Calculated properties

We ran r2SCAN on the (11-1) facet of ordered Hf0.5Zr0.5O2 [P-1] and found that its ionisation potential from a semi-local functional is 7.19 eV and its electron affinity at the semilocal level is 2.89 eV.